Simulation summary

Task: estimate the optB88-vdW result for AgTlSnClF5 in P1.
Answer: AgTlSnF₆–AgTlSnCl₆ mixing energy (P312 endmembers as reference) -9.809 meV atom⁻¹